Computed values

At the PBEsol on HSE06 geometries level, an N vacancy with added 2 F (charge +1; 1.1 Å into the GaN from the interface at the Ga face (0001) of GaN; nearest its centre are F at 0.9 Å, F at 1.4 Å and Ga at 1.9 Å) in a stack of Al2O3/GaN(0001) interface (remark: atoms' shifts narrowly missed their lab check; one small model of the interface; the glass has partly ordered; includes a wider rearrangement of the stack) shows an initial-state contribution to the defect-induced N 1s binding-energy shift of an atom 3.0 Å from the defect's center of 0.52 eV, an initial-state contribution to the defect-induced N 1s binding-energy shift of an atom 3.1 Å from the defect's center of 0.51 eV, an initial-state contribution to the defect-induced Al 2p binding-energy shift of an atom 3.1 Å from the defect's center of -0.23 eV, an initial-state contribution to the defect-induced N 1s binding-energy shift of an atom 3.3 Å from the defect's center of 0.34 eV, an initial-state contribution to the defect-induced Ga 2p binding-energy shift of an atom 3.4 Å from the defect's center of 0.35 eV and an initial-state contribution to the defect-induced N 1s binding-energy shift of an atom 3.4 Å from the defect's center of 0.25 eV.

At the PBEsol on HSE06 geometries level, an N vacancy (charge +3; 5.1 Å into the amorphous Si3N4 from the interface at the Ga face (0001) of GaN; nearest its centre are N at 2.6 Å, Si at 2.7 Å and N at 2.8 Å) in a stack of Si3N4 on the polar faces of GaN (remark: atoms' shifts narrowly missed their lab check; one small model of the interface; includes a wider rearrangement of the stack; a lower structure may be missing) shows an initial-state N 1s BE shift due to the defect for the atom with the highest of 4 distinct values 3.0 Å from its center of 1.11 eV, an initial-state Si 2p core-level shift (CLS) in binding energy due to the defect for a single atom at 3.0 Å from its centre (3rd highest in value of 3 inequivalent sites there) of 0.44 eV, an initial-state Si 2p BE shift due to the defect for the atom with the 2nd highest of 3 distinct values 3.0 Å from its center of 0.93 eV, an initial-state Si 2p BE shift due to the defect for the atom with the highest of 3 distinct values 3.0 Å from its center of 1.53 eV, a defect-induced chemical shift of the nitrogen 1s binding energy (initial state, one atom, lower-valued of 2 environments at 3.1 Å from the defect centre) of 0.83 eV and an initial-state N 1s core-level shift (CLS) in binding energy due to the defect for a single atom at 3.1 Å from its centre (higher in value of 2 inequivalent sites there) of 0.90 eV.